At the r²SCAN level, Ti₂MgScN (#123) shows a volume of 15.8 Å³/atom.
At the r²SCAN+rVV10 level, Cu₂Mn₂Sr₃Sb₄ (#164) shows a volume of 26.6 Å³/atom.
At the r²SCAN level, FeMoVNb (#216) shows a volume of 14.7 Å³/atom.
At the r²SCAN level, FeNiB2 (Amm2) shows a volume of 8.0 Å³/atom.